Relaxed structures from a DFT study of interstitial Zn in YAl3N4 (Cm)

They can include metastable forms and reference structures, such as a clean host or a free molecule. Learned potentials proposed many of the starting structures, and made any amorphous part.

A periodic cell (Al27N36Y9Zn, charge +2), relaxed in HSE06 with forces of up to 0.11 eV/Å left:
73
Lattice="0 -9.8123 0 9.1326 0 5.0285 -8.6343 -4.9061 5.0669" pbc="T T T"
Y -0.072 -6.562 0.05
Y -0.072 -3.249 0.05
N 0.37 -8.214 1.314
N 0.372 -1.598 1.313
N 0.192 -4.906 1.355
Zn -2.21 -9.809 1.733
Al 2.113 -8.175 1.944
Al 2.115 -1.633 1.944
Al 1.905 -4.903 2.086
Al -1.266 -4.905 2.486
Al -0.386 -8.116 2.93
Al -0.384 -1.694 2.929
N 4.664 -8.175 3.278
N 4.663 -1.636 3.276
N -1.05 -9.812 3.433
N 4.738 -4.906 3.383
N -1.046 -6.501 3.521
N -1.043 -3.309 3.521
N -4.739 -9.807 3.882
N -4.614 -6.573 3.922
N -4.612 -3.227 3.92
N 7.209 -9.808 4
N 1.226 -8.154 3.972
N 1.419 -4.903 4.013
N 1.227 -1.65 3.974
Al 6.228 -8.184 4.369
Al -5.456 -4.901 4.38
Al 6.319 -4.901 4.429
Al 6.226 -1.62 4.368
Al -5.561 -11.443 4.47
Al -5.562 -8.172 4.47
Al 0.491 -6.412 4.66
Al 0.495 -3.393 4.661
Al 0.596 -9.809 4.789
Y -2.737 -9.809 4.909
Y 3.253 -8.131 4.969
Y -2.673 -6.543 4.996
Y -8.522 -4.904 5.007
Y -2.672 -3.266 4.996
Y 3.255 -1.679 4.969
Y 3.336 -4.901 5.066
N 2.915 -9.81 6.228
N -2.551 -11.409 6.288
N 5.622 -11.314 6.275
N 5.626 -8.3 6.276
N -2.551 -8.211 6.288
N -2.488 -4.903 6.346
N 3.302 -6.561 6.371
N -5.679 -4.903 6.41
N 3.301 -3.247 6.371
N -5.745 -11.407 6.485
N -5.744 -8.212 6.484
N 6.035 -4.903 6.51
N 0.016 -9.809 6.611
N 0.111 -6.53 6.577
N 0.11 -3.275 6.577
Al 4.551 -9.806 7.048
Al 5.022 -6.589 7.088
Al 5.022 -3.214 7.087
Al -0.913 -11.454 7.151
Al -0.913 -8.163 7.151
Al -0.846 -4.902 7.167
Al -4.001 -11.411 7.43
Al -4.001 -8.213 7.431
Al -3.987 -4.905 7.403
Al 1.87 -6.561 7.515
Al 1.869 -3.249 7.515
Al 1.708 -9.811 7.584
N 2.048 -4.904 8.448
N 1.925 -11.454 8.546
N 1.923 -8.168 8.546
N -1.479 -11.469 9
N -1.479 -8.144 8.999

A periodic cell (Al27N36Y9Zn, charge +1, net moment 1 μB), relaxed in HSE06 with forces of up to 0.11 eV/Å left:
73
Lattice="0 -9.8123 0 9.1326 0 5.0285 -8.6343 -4.9061 5.0669" pbc="T T T"
Y 0.054 -9.81 0.03
Y -0.076 -6.587 0.066
Y -0.075 -3.224 0.065
N 0.472 -8.191 1.333
N 0.2 -4.905 1.334
N 0.472 -1.62 1.332
Zn -2.233 -9.81 1.585
Al 2.182 -8.165 1.98
Al 2.181 -1.641 1.98
Al 1.915 -4.903 2.068
Al -1.245 -4.906 2.486
Al -0.369 -8.175 2.917
Al -0.369 -1.637 2.916
N 4.642 -8.172 3.256
N 4.642 -1.638 3.256
N 4.751 -4.905 3.389
N -1.035 -6.524 3.49
N -1.033 -3.289 3.489
N -0.947 -9.813 3.625
N -4.747 -9.806 3.879
N -4.624 -6.569 3.916
N 7.147 -6.57 3.942
N -4.622 -3.231 3.916
N 7.146 -3.232 3.94
N 1.265 -8.141 3.982
N 1.405 -4.903 3.988
N 1.265 -1.664 3.981
Al 6.211 -8.189 4.348
Al 6.211 -1.614 4.347
Al -5.484 -4.901 4.401
Al 6.317 -4.902 4.444
Al -5.564 -11.445 4.476
Al -5.564 -8.169 4.475
Al 0.503 -6.432 4.637
Al 0.504 -3.374 4.637
Al 0.608 -9.809 4.833
Y -2.73 -9.81 4.903
Y 3.271 -8.128 4.998
Y -2.665 -6.554 4.965
Y 3.313 -4.903 5.043
Y -2.664 -3.251 4.964
Y 3.271 -1.682 4.998
N 5.521 -11.328 6.239
N 2.88 -9.811 6.242
N 5.523 -8.288 6.24
N -2.542 -11.411 6.286
N -2.543 -8.208 6.285
N -2.489 -4.902 6.289
N 3.259 -6.529 6.377
N -5.641 -4.903 6.412
N 3.26 -3.28 6.379
N -5.711 -11.388 6.481
N -5.71 -8.23 6.48
N 6.024 -4.903 6.509
N 0.102 -6.532 6.563
N 0.101 -3.272 6.563
N 0.025 -9.808 6.673
Al 4.531 -9.808 7.051
Al 4.985 -6.581 7.079
Al -0.854 -4.902 7.141
Al 4.986 -3.224 7.08
Al -0.909 -11.452 7.157
Al -0.91 -8.164 7.156
Al -3.988 -11.402 7.425
Al -3.988 -8.221 7.425
Al -3.965 -4.905 7.38
Al 1.84 -6.542 7.533
Al 1.84 -3.266 7.533
Al 1.701 -9.811 7.617
N 2 -4.904 8.489
N 1.919 -11.462 8.563
N 1.919 -8.16 8.562
N -1.462 -4.901 8.984

A periodic cell (Al27N36Y9Zn), relaxed in HSE06:
73
Lattice="0 -9.8123 0 9.1326 0 5.0285 -8.6343 -4.9061 5.0669" pbc="T T T"
N -0.435 -8.177 1.155
N 0.008 -4.882 1.342
N -0.004 -1.684 1.337
Al 1.273 -8.171 1.965
Al 1.743 -4.952 2.025
Al 1.728 -1.604 2.018
Al -1.403 -4.906 2.502
Al -1.411 -1.647 2.496
Al -1.509 -8.18 2.64
N 4.876 -1.62 3.447
N -1.296 -9.851 3.54
N -1.303 -6.514 3.548
N 4.876 -4.907 3.464
N -1.251 -3.273 3.47
N 1.133 -8.176 3.823
N 5.174 -8.157 3.903
N 1.29 -4.935 3.899
N -4.695 -3.278 3.944
N 1.295 -1.605 3.892
N -4.717 -9.854 3.971
N -4.729 -6.504 3.964
Al -5.677 -4.899 4.337
Al -5.658 -11.468 4.364
Al 0.414 -3.268 4.396
Al 0.353 -9.82 4.461
Al -5.545 -8.181 4.473
Al 0.348 -6.535 4.467
Al 6.424 -4.808 4.597
Al 6.419 -1.71 4.581
Y 3.219 -8.176 4.799
Y 3.257 -4.93 4.948
Y 3.264 -1.611 4.936
Y -8.574 -8.186 5.049
Al 6.684 -8.174 4.962
Y -2.681 -13.092 5.149
Y -2.805 -9.877 5.132
Y -2.817 -6.473 5.141
N -6.466 -14.633 6.177
N -6.41 -11.558 6.205
N 3.369 -9.749 6.244
N 3.371 -6.607 6.247
N 3.429 -3.268 6.261
N -2.246 -11.461 6.418
N -2.526 -8.178 6.37
N -2.19 -4.903 6.406
N 0.271 -3.259 6.393
N 0.203 -9.748 6.453
N -5.845 -8.18 6.525
N 0.216 -6.616 6.455
N 6.004 -4.907 6.543
N 5.997 -1.632 6.538
Zn -4.992 -13.208 6.592
N 5.961 -8.179 6.777
Al -0.54 -11.424 7.07
Al 4.994 -9.804 7.145
Al -0.81 -8.175 7.104
Al 4.997 -6.554 7.145
Al -0.508 -4.928 7.078
Al 5.058 -3.27 7.126
Al 1.941 -3.265 7.337
Al 1.926 -9.758 7.383
Al 1.928 -6.613 7.383
Al -3.955 -8.174 7.546
Al -3.12 -14.602 7.965
Al -3.098 -11.527 8.008
N 1.925 -11.439 8.271
N 1.898 -4.919 8.255
N 2.026 -8.185 8.443
N -1.384 -11.361 9.015
N -1.34 -8.168 9.016
N -1.4 -4.966 9.015
Y 0.584 -11.38 10.042
Y 0.569 -4.985 10.046

A periodic cell (Al27N36Y9Zn, charge -1, net moment 1 μB), relaxed in HSE06 with forces of up to 0.14 eV/Å left:
73
Lattice="0 -9.8123 0 9.1326 0 5.0285 -8.6343 -4.9061 5.0669" pbc="T T T"
N -0.332 -8.115 1.245
N -0.331 -1.66 1.246
N -0.228 -4.887 1.304
Al 1.441 -8.113 1.903
Al 1.586 -4.887 1.927
Al 1.445 -1.653 1.905
Al -1.521 -11.45 2.627
Al -1.521 -8.135 2.627
Al -1.502 -4.886 2.605
N -1.363 -9.793 3.578
N -1.401 -6.502 3.622
N 5.045 -4.886 3.605
N -1.402 -3.27 3.622
N 5.115 -8.093 3.668
N 5.121 -1.685 3.672
N 1.165 -8.155 3.757
N 1.225 -4.887 3.807
N 1.165 -1.614 3.759
N -4.809 -13.072 3.933
N -4.809 -6.508 3.931
N -4.768 -9.792 3.964
N 7.264 -6.489 4.014
N 7.081 -9.789 4.338
Al -5.699 -4.886 4.349
Al 0.339 -3.238 4.348
Al -5.681 -11.427 4.402
Al 0.341 -9.789 4.359
Al -5.678 -8.154 4.405
Al 0.337 -6.537 4.354
Y 3.235 -8.175 4.72
Y 3.238 -1.589 4.723
Y 3.248 -4.885 4.834
Al 6.556 -4.883 4.833
Al 6.534 -8.123 4.945
Al 6.539 -1.643 4.942
Y -8.543 -11.398 5.021
Y -8.534 -8.185 5.024
Y -2.865 -9.796 5.168
Y -2.876 -13.176 5.323
Y -2.877 -6.412 5.323
N 3.402 -9.789 6.146
N -6.648 -4.885 6.057
N -6.394 -11.441 6.196
N -6.395 -8.14 6.199
N 3.438 -6.544 6.153
N 3.438 -3.226 6.153
N 0.277 -9.791 6.343
N 0.388 -6.631 6.28
N 0.392 -3.148 6.273
N -2.275 -11.437 6.402
N -2.286 -8.153 6.397
N -1.882 -4.887 6.546
N 5.927 -11.444 6.75
N 5.958 -4.881 6.657
N 5.927 -8.137 6.753
Al -0.505 -11.424 6.934
Zn -4.962 -4.886 6.929
Al -0.117 -4.889 6.863
Al -0.518 -8.163 6.968
Al 4.961 -9.79 7.153
Al 4.982 -6.522 7.164
Al 4.982 -3.245 7.165
Al 1.972 -9.793 7.293
Al 2.01 -6.602 7.278
Al 2.011 -3.174 7.277
Al -2.972 -11.416 8.064
Al -2.983 -8.172 8.056
Al -2.88 -4.885 8.093
N 1.704 -4.888 8.095
N 1.929 -11.406 8.261
N 1.935 -8.183 8.263
N -1.344 -8.193 9.042
Y 0.485 -4.887 10.035

A periodic cell (Al27N36Y9Zn, charge -2), relaxed in HSE06 with forces of up to 0.14 eV/Å left:
73
Lattice="0 -9.8123 0 9.1326 0 5.0285 -8.6343 -4.9061 5.0669" pbc="T T T"
N -0.341 -8.23 1.246
N -0.358 -4.884 1.227
N -0.25 -1.657 1.317
Al 1.436 -8.218 1.913
Al 1.429 -4.903 1.909
Al 1.569 -1.653 1.941
Zn 3.62 -6.551 2.028
Al -1.528 -11.466 2.616
Al -1.526 -8.216 2.635
Al -1.521 -4.902 2.641
N -1.419 -9.854 3.622
N -1.381 -6.56 3.593
N -1.421 -3.263 3.627
N 5.034 -1.659 3.648
N 5.129 -8.292 3.71
N 5.155 -4.826 3.736
N 1.127 -8.198 3.759
N 1.118 -4.92 3.751
N 1.213 -1.649 3.817
N -4.8 -3.303 3.949
N -4.79 -9.808 3.953
N -4.8 -6.554 3.965
N 7.267 -0.062 4.036
Al 0.317 -3.306 4.343
Al 0.316 -9.806 4.351
Al -5.69 -8.198 4.403
Al 0.326 -6.563 4.365
N 7.051 -6.568 4.428
Al -5.7 -4.915 4.404
Al -5.399 -11.463 4.639
Y 3.221 -8.154 4.699
Y 3.221 -4.957 4.68
Y 3.231 -1.654 4.871
Al 6.555 -1.653 4.863
Y -8.541 -8.16 5.03
Al 6.534 -8.242 4.984
Y -8.548 -4.955 5.038
Al 6.56 -4.891 5
Y -2.899 -6.562 5.167
Y -2.864 -12.99 5.364
Y -2.858 -9.949 5.358
N -6.673 -11.462 6.06
N 3.391 -6.551 6.146
N 3.405 -9.8 6.175
N 0.332 -9.691 6.249
N -6.414 -8.208 6.203
N -6.409 -4.911 6.205
N 0.34 -3.427 6.239
N 3.408 -3.327 6.173
N 0.268 -6.562 6.346
N -2.315 -8.179 6.422
N -2.306 -4.949 6.428
N -1.909 -11.472 6.624
N 5.933 -11.467 6.675
N 5.912 -8.217 6.783
N 5.92 -4.899 6.791
Al -0.122 -11.467 6.856
Al -0.526 -4.942 6.928
Al -0.539 -8.176 6.965
Al 4.949 -9.821 7.185
Al 4.945 -6.555 7.156
Al 4.95 -3.297 7.182
Al 1.952 -9.763 7.27
Al 1.964 -6.561 7.295
Al 1.957 -3.358 7.269
N 1.492 -11.469 7.968
Al -2.969 -8.171 8.096
Al -2.974 -4.956 8.098
Al -2.899 -11.462 8.179
N 1.916 -8.177 8.266
N 1.903 -4.946 8.265
N -1.336 -8.135 9.048
Y 0.507 -11.468 9.991

A periodic cell (Al27N36Y9Zn, charge -4, net moment 2 μB), relaxed in HSE06 with forces of up to 0.12 eV/Å left:
73
Lattice="0 -9.8123 0 9.1326 0 5.0285 -8.6343 -4.9061 5.0669" pbc="T T T"
N -0.368 -8.247 1.262
N 0.011 -4.814 1.481
N -0.075 -1.747 1.466
Zn 3.276 -6.378 1.856
Al 1.523 -8.376 1.962
Al 1.697 -4.516 2.328
Al 1.662 -1.659 2.264
Al -1.553 -8.198 2.645
Al -1.476 -11.457 2.663
Al -1.414 -4.871 2.661
Al 4.761 -3.195 2.773
N 2.859 -3.057 2.817
N -1.394 -6.552 3.595
N -4.753 -9.947 3.735
N -1.496 -9.797 3.656
N 5.132 -4.803 3.691
N -1.479 -3.255 3.696
N 5.035 -1.576 3.694
N 5.223 -8.162 3.758
N -4.702 -3.388 3.801
N 1.076 -8.201 3.857
N -4.73 -6.543 3.85
N 7.345 -6.472 4.048
Al -5.678 -11.585 4.131
N 0.979 -11.348 4.094
N 0.979 -4.852 4.112
Al -5.613 -8.274 4.243
Al -5.677 -4.939 4.395
Al 0.267 -6.545 4.496
Al 0.173 -9.75 4.573
Al 0.187 -3.216 4.618
Y 3.238 -8.124 4.669
Y 3.18 -4.9 4.685
Al 6.602 -4.8 4.749
Al 6.55 -1.732 4.738
Y 3.124 -1.689 4.818
Al 6.729 -8.146 4.892
Y -8.381 -8.188 5.091
Y -8.486 -5.016 5.127
Y -8.415 -11.389 5.17
Y -2.92 -6.496 5.166
Y -3.016 -12.99 5.335
Y -3.06 -9.847 5.288
N -6.489 -12.223 5.656
N 3.356 -9.752 6.09
N 3.349 -6.536 6.13
N 3.391 -3.321 6.194
N -6.339 -5.099 6.299
N -2.145 -11.4 6.483
N 0.136 -9.682 6.508
N -2.581 -8.124 6.492
N 0.119 -6.576 6.479
N -2.372 -4.875 6.457
N 0.195 -3.294 6.544
N 6.084 -4.92 6.607
N 6.032 -1.669 6.583
N 5.951 -8.172 6.655
Al 4.982 -9.841 7.005
Al 4.978 -6.527 7.061
Al -0.612 -4.916 7.097
Al 5.043 -3.338 7.065
Al -0.459 -11.4 7.21
Al 1.909 -9.737 7.248
Al -0.821 -8.151 7.186
Al 1.906 -6.559 7.292
Al 1.926 -3.328 7.327
Al -3.008 -14.695 8.139
Al -3.061 -11.395 8.067
N 1.804 -11.414 8.13
N 1.962 -8.16 8.228
N 1.909 -4.949 8.308
N -1.187 -8.14 9.105
N -1.297 -4.961 9.053

A periodic cell (Al27N36Y9Zn, charge -2), relaxed in HSE06 with forces of up to 0.20 eV/Å left:
73
Lattice="0 -9.8123 0 9.1326 0 5.0285 -8.6343 -4.9061 5.0669" pbc="T T T"
N -0.36 -8.238 1.255
N -0.335 -4.883 1.268
N -0.277 -1.658 1.315
Al 1.496 -8.237 1.931
Al 1.508 -4.885 1.941
Al 1.547 -1.654 1.949
Al -1.538 -11.465 2.632
Al -1.518 -8.218 2.667
Al -1.512 -4.9 2.665
N -1.39 -6.559 3.612
N 5.061 -1.654 3.646
N -1.441 -9.856 3.652
N -1.44 -3.262 3.652
N 5.199 -8.266 3.798
N 1.095 -8.209 3.798
N 1.094 -4.904 3.807
N 5.199 -4.862 3.788
N 1.19 -1.649 3.834
N -4.827 -9.828 3.908
N -4.773 -6.552 3.949
N -4.824 -3.286 3.909
N 7.214 -6.561 4.143
Al -5.735 -11.466 4.315
Al 0.285 -9.829 4.419
Al -5.686 -8.182 4.391
Al 0.306 -6.558 4.405
Al -5.695 -4.928 4.391
Al 0.287 -3.284 4.42
Y 3.235 -8.16 4.67
Y 3.228 -4.954 4.669
Al 6.597 -1.656 4.849
Y 3.228 -1.648 4.837
Al 6.651 -8.214 4.961
Y -8.511 -4.95 5.046
Al 6.641 -4.913 4.955
Y -8.507 -8.171 5.05
Y -2.894 -6.559 5.197
Y -2.961 -13.02 5.332
Y -2.964 -9.917 5.333
N -6.659 -11.481 6.018
N 3.398 -9.787 6.137
N 3.386 -6.558 6.126
N 3.404 -3.326 6.136
N -6.412 -8.169 6.194
N -6.428 -4.95 6.187
N 0.311 -9.769 6.365
N -2.308 -8.201 6.435
N 0.243 -6.559 6.378
N -2.312 -4.92 6.432
N 0.312 -3.348 6.367
N -2.039 -11.467 6.516
N 5.933 -11.463 6.655
N 5.952 -4.921 6.748
N 5.947 -8.193 6.752
Zn -5.062 -11.467 7.021
Al -0.315 -11.466 7.021
Al -0.539 -8.188 7.025
Al -0.543 -4.929 7.018
Al 4.96 -9.804 7.14
Al 4.956 -6.558 7.139
Al 4.962 -3.31 7.141
Al 1.979 -9.77 7.287
Al 1.957 -6.557 7.282
Al 1.983 -3.345 7.284
Al -2.969 -11.474 8.115
N 1.791 -11.463 8.147
Al -2.973 -8.195 8.109
Al -2.978 -4.925 8.107
N 1.924 -8.169 8.258
N 1.924 -4.946 8.255
N -1.31 -8.149 9.04
N -1.312 -4.983 9.037
Y 0.544 -11.465 10.067

A periodic cell (Al27N36Y9Zn, charge -3, net moment 3 μB), relaxed in HSE06 with forces of up to 0.20 eV/Å left:
73
Lattice="0 -9.8123 0 9.1326 0 5.0285 -8.6343 -4.9061 5.0669" pbc="T T T"
N -0.357 -8.257 1.262
N 0.054 -4.819 1.489
N -0.075 -1.755 1.457
Zn 3.28 -6.371 1.897
Al 1.515 -8.367 1.954
Al 1.634 -1.624 2.266
Al 1.647 -4.569 2.439
Al -1.54 -8.202 2.64
N 2.822 -3.066 2.641
Al -1.473 -11.463 2.657
Al -1.405 -4.865 2.652
Al 4.735 -3.207 2.736
N -1.479 -9.804 3.646
N -1.373 -6.547 3.578
N 5.122 -4.79 3.684
N -1.472 -3.258 3.696
N 5.026 -1.603 3.677
N -4.754 -9.911 3.762
N 5.206 -8.174 3.755
N -4.712 -3.37 3.807
N 1.084 -8.202 3.858
N -4.704 -6.526 3.85
Al -5.688 -11.572 4.147
N 0.992 -11.354 4.096
Al -5.545 -8.217 4.063
N 7.323 -6.474 4.052
N 0.988 -4.845 4.183
Al -5.68 -4.925 4.399
Al 0.271 -6.553 4.509
Al 0.183 -9.752 4.571
Al 0.177 -3.207 4.648
Y 3.235 -8.138 4.68
Y 3.206 -4.916 4.729
Al 6.593 -4.794 4.739
Al 6.542 -1.742 4.735
Y 3.13 -1.699 4.808
Al 6.706 -8.157 4.886
Y -8.362 -8.191 5.09
Y -8.5 -5.023 5.117
Y -8.44 -11.405 5.171
Y -2.881 -6.486 5.16
Y -3.02 -13 5.337
Y -3.015 -9.855 5.282
N -6.49 -12.164 5.684
N 3.355 -9.78 6.099
N 3.36 -6.549 6.152
N 3.39 -3.312 6.199
N -6.351 -5.084 6.283
N -2.155 -11.412 6.488
N 0.128 -9.686 6.51
N -2.585 -8.128 6.481
N 0.109 -6.582 6.487
N -2.371 -4.875 6.46
N 6.091 -4.909 6.601
N 0.189 -3.285 6.567
N 6.027 -1.668 6.588
N 5.951 -8.174 6.662
Al 4.991 -9.85 7.006
Al 5.007 -6.512 7.05
Al -0.617 -4.913 7.106
Al 5.042 -3.328 7.072
Al -0.475 -11.401 7.219
Al 1.895 -9.754 7.243
Al -0.829 -8.155 7.189
Al 1.89 -6.547 7.286
Al 1.924 -3.319 7.335
Al -3.071 -11.399 8.071
N 1.804 -11.408 8.149
Al -3.023 -4.896 8.134
N 1.97 -8.16 8.225
N 1.912 -4.948 8.307
N -1.162 -8.146 9.122
N -1.316 -4.97 9.058

A periodic cell (Al27N36Y9Zn, charge -3, net moment 1 μB), relaxed in HSE06:
73
Lattice="0 -9.8123 0 9.1326 0 5.0285 -8.6343 -4.9061 5.0669" pbc="T T T"
N -0.333 -8.263 1.247
N 0.006 -4.842 1.503
N -0.05 -1.775 1.47
Al 1.492 -8.393 1.933
Al 1.651 -1.64 2.291
Al 1.622 -4.511 2.425
Al -1.553 -8.196 2.599
Al -1.464 -11.468 2.652
Al -1.426 -4.88 2.672
Al 4.73 -3.204 2.755
N 2.826 -3.07 2.802
N -1.454 -9.784 3.614
N 5.139 -8.112 3.631
N -1.387 -6.573 3.586
N -4.714 -9.992 3.722
N 5.127 -4.778 3.726
N -1.482 -3.253 3.705
N 5.009 -1.571 3.669
N 1.142 -8.181 3.831
N -4.709 -3.419 3.816
N -4.731 -6.585 3.869
N 7.335 -6.464 4.045
Al -5.667 -11.614 4.127
N 0.982 -11.342 4.111
Al -5.578 -8.338 4.227
N 0.968 -4.848 4.174
Al -5.68 -4.97 4.409
Al 0.266 -6.551 4.504
Al 0.199 -9.734 4.56
Al 0.173 -3.202 4.647
Y 3.242 -8.136 4.725
Y 3.184 -4.892 4.742
Al 6.52 -1.735 4.715
Al 6.666 -8.128 4.819
Al 6.604 -4.787 4.772
Y 3.122 -1.701 4.83
Y -8.366 -8.217 5.105
Y -8.533 -5.05 5.111
Y -8.408 -11.407 5.174
Y -2.993 -9.839 5.245
Y -2.91 -6.51 5.165
Y -3.023 -12.979 5.335
N -6.431 -12.177 5.731
N 3.363 -9.762 6.103
N 3.348 -6.536 6.154
N 3.39 -3.312 6.218
N -6.341 -5.096 6.303
N -2.373 -4.873 6.431
N -2.124 -11.383 6.461
N 0.152 -9.674 6.503
N -2.58 -8.134 6.502
N 0.116 -6.583 6.49
N 5.943 -8.179 6.6
N 6.079 -4.93 6.625
N 0.194 -3.289 6.565
N 6.042 -1.683 6.569
Zn -5.335 -11.049 6.802
Al 5.004 -9.868 6.992
Al 4.979 -6.538 7.074
Al -0.625 -4.914 7.087
Al 5.047 -3.347 7.08
Al -0.45 -11.393 7.203
Al -0.823 -8.154 7.196
Al 1.913 -9.747 7.262
Al 1.9 -6.57 7.312
Al 1.92 -3.336 7.348
Al -3.032 -11.32 8.037
Al -3.044 -14.69 8.099
N 1.816 -11.421 8.158
N 1.98 -8.174 8.251
N 1.901 -4.961 8.329
N -1.351 -4.931 9.045
N -1.169 -8.131 9.12

A periodic cell (Al27N36Y9Zn, charge -2), relaxed in HSE06:
73
Lattice="0 -9.8123 0 9.1326 0 5.0285 -8.6343 -4.9061 5.0669" pbc="T T T"
N 0.133 -8.129 1.444
N 0.237 -4.882 1.39
N 0.252 -1.55 1.397
N 2.794 -3.224 2.414
Al 1.663 -7.985 2.492
Al -1.302 -4.887 2.495
Al 1.748 -4.853 2.474
Al -1.282 -1.612 2.497
Al 1.76 -1.615 2.492
Al -1.351 -8.146 2.553
N 2.84 -9.723 2.723
N 2.802 -6.452 2.7
Al 4.711 -6.511 2.69
Al 4.691 -3.229 2.693
Al 4.867 -9.771 2.817
N -1.377 -9.808 3.509
N -4.583 -6.726 3.487
N -1.407 -6.488 3.534
N -4.504 -3.376 3.456
N -1.304 -3.236 3.469
N 5.055 -8.117 3.636
Al -5.444 -5.023 3.624
N 5.041 -4.863 3.564
N 5.021 -1.62 3.638
N -4.581 -9.934 3.668
Al -5.488 -11.636 3.89
N 1.046 -11.398 4.24
N 0.953 -8.122 4.239
N 1 -4.861 4.223
Al 6.616 -4.895 4.494
Al 6.622 -1.635 4.523
Al 0.179 -9.778 4.612
Al 6.62 -8.147 4.56
Al 0.152 -6.481 4.635
Al 0.219 -3.228 4.618
Y 3.167 -8.137 4.755
Y 3.196 -4.913 4.781
Y 3.214 -11.319 4.894
Y -2.891 -13.068 5.024
Y -8.302 -4.826 5.044
Y -8.264 -11.441 5.082
Y -2.918 -9.784 5.114
Y -8.282 -8.128 5.092
Y -3.038 -6.495 5.074
Zn -5.553 -4.509 5.918
N 3.399 -3.235 6.113
N 3.39 -6.551 6.19
N 3.44 -9.641 6.345
N -2.635 -11.449 6.415
N -2.648 -8.106 6.422
N -2.625 -4.858 6.437
N 6.202 -4.924 6.378
N 6.22 -1.664 6.403
N -0.04 -13.06 6.529
N -0.081 -9.797 6.534
N 6.183 -8.216 6.452
N -0.061 -6.518 6.548
Al 5.234 -6.549 6.791
Al 5.199 -3.293 6.762
Al 5.285 -9.913 6.912
Al -0.91 -11.45 7.175
Al 1.705 -9.844 7.234
Al -0.917 -8.142 7.17
Al 1.742 -6.542 7.19
Al -0.882 -4.874 7.163
Al 1.803 -3.275 7.168
N 1.95 -11.47 8.117
Al 3.698 -8.338 8.117
N 1.925 -4.918 8.084
N 1.886 -8.193 8.163
N -1.125 -11.436 9.075
N -1.121 -8.155 9.082
N -1.164 -4.887 9.066

A periodic cell (Al27N36Y9Zn, charge -3, net moment 1 μB), relaxed in HSE06 with forces of up to 0.17 eV/Å left:
73
Lattice="0 -9.8123 0 9.1326 0 5.0285 -8.6343 -4.9061 5.0669" pbc="T T T"
N -0.38 -4.882 1.236
N -0.349 -8.237 1.26
N -0.287 -1.657 1.318
Al 1.505 -4.9 1.949
Al 1.519 -8.217 1.962
Al 1.535 -1.653 1.957
Al -1.549 -11.463 2.637
Al -1.514 -8.22 2.666
Al -1.518 -4.894 2.667
N -1.398 -6.556 3.614
N 5.059 -1.656 3.649
N -1.454 -9.858 3.655
N -1.451 -3.257 3.654
N 5.213 -8.261 3.796
N 1.058 -8.22 3.817
N 1.062 -4.899 3.803
N 5.223 -4.86 3.806
N 1.178 -1.652 3.841
N -4.832 -9.791 3.877
N -4.77 -6.559 3.949
N -4.838 -3.32 3.88
N 7.243 -6.566 4.116
Al -5.628 -11.462 4.429
Al 0.27 -9.836 4.439
Al -5.694 -8.18 4.38
Al 0.298 -6.561 4.409
Al -5.696 -4.939 4.384
Al 0.271 -3.282 4.436
Y 3.231 -8.142 4.625
Y 3.229 -4.965 4.614
Y 3.225 -1.654 4.834
Al 6.6 -1.655 4.848
Y -8.506 -8.168 5.043
Al 6.663 -8.21 4.951
Al 6.681 -4.915 4.963
Y -8.508 -4.949 5.052
Y -2.895 -6.563 5.209
Y -3 -12.997 5.348
Y -3 -9.944 5.346
N -6.698 -11.454 6.052
N 3.4 -9.782 6.113
N 3.384 -6.551 6.115
N 3.403 -3.341 6.116
N -6.43 -8.167 6.188
N -6.427 -4.956 6.188
N 0.318 -9.766 6.38
N -2.319 -8.207 6.434
N 0.231 -6.558 6.378
N -2.315 -4.92 6.435
N 0.321 -3.355 6.377
N -2.001 -11.47 6.515
N 5.93 -11.464 6.649
N 5.953 -8.187 6.74
N 5.951 -4.927 6.746
Zn -5.038 -11.479 6.995
Al -0.549 -8.193 7.022
Al -0.546 -4.925 7.022
Al -0.298 -11.468 7.067
Al 4.953 -9.794 7.126
Al 4.949 -6.555 7.129
Al 4.952 -3.322 7.128
Al 2 -9.776 7.291
Al 1.953 -6.556 7.265
Al 2.004 -3.34 7.293
Al -2.965 -11.464 8.103
N 1.807 -11.464 8.146
Al -2.967 -8.198 8.114
Al -2.97 -4.925 8.112
N 1.92 -8.16 8.25
N 1.916 -4.955 8.255
N -1.298 -8.133 9.038
N -1.303 -4.983 9.048
Y 0.569 -11.472 10.05
